{"compound": "pristine monoclinic HfO2(001)", "system": "Cl atom (bonded to 2 Hf of the surface; Cl-surface Hf 2.51 to 2.79 Å) of reacted Si2Cl6 (split into Cl4Si2 (on O) and 2 × Cl (on Hf)), coverage 0.95 per nm²", "method": "PBEsol ΔSCF on r2SCAN+rVV10 geometries", "remark": "not checked against measurements; the surface is metastable, as it has a lower form; other products may be lower", "Cl 2p3/2 binding energy shift relative to Cl bonded to Si in gas-phase Si2Cl6 [eV]": -1.55}
{"compound": "fully NH-covered TiN(111), with NH on the N sites that continue the bulk lattice", "system": "Cl atom (in ClF, which has no bond to the surface; bonded to F; accepting 2 H bonds from N) of reacted ClF3 (split into ClF2 (on Ti) and F (on Ti)), coverage 1.08 per nm²", "method": "PBEsol ΔSCF on r2SCAN+rVV10 geometries", "remark": "not checked against measurements; an idealized termination; other products may be lower; a charge-transfer final state, so the main line may lie higher", "EB(Cl 2p3/2) + Φ(adsorbate-free surface) − EB(Cl 2p3/2 of Cl bonded to 3 F in gas-phase ClF3) [eV]": -11.07}